DFT results

compound & space group & functional & volume [Å³/atom] \\
\hline
RuPtCuAl$_{3}$ & Pmm2, #25 & PBEsol & 16 \\